Ag2MgSiSe4 in I-4 by the study of doping limits (r²SCAN, against HSE06's band edges) -> p-type doping limit above the VBM 0.38 eV, n-type Fermi-level pinning position below the conduction band edge 0.77 eV
TiPtSi in Pnma, (101) surface by r2SCAN -> surface energy 2.3 J m-2
Ti2SnC MAX phase in P63/mmc by r2SCAN -> surface energy of the easiest face's energetically favored termination at the upper limit of the C chemical potential 1.03 J m-2, C-rich-limit work function ϕ of the energetically favoured termination of the easiest-to-form face 5.04 eV
MgCdZn2Se4 in I-4 by an optimally tuned hybrid (PBE-based) -> tuned short-range Hartree–Fock exchange fraction 36.1 %, spread of the Wannier function used for tuning 2.76 Å²
Bi4Ge3O12 in I-43d by G0W0 from r²SCAN -> quasi-particle gap from single-shot GW 5.63 eV; vs observed: band gap 4.1 eV (eulytite, 298 K, approximate value)
Na3MnO4 in #31 by r²SCAN+U -> volume 15 Å³ per atom
CuHgInTe3 in C2221 by HSE06 -> theoretical smallest direct gap 0.65 eV, bandgap calculated with spin–orbit coupling (SOC) 0.39 eV
21R-Ba7Ca2Mn5O20 by r²SCAN+U -> net magnetization 0.0 Bohr magnetons per atom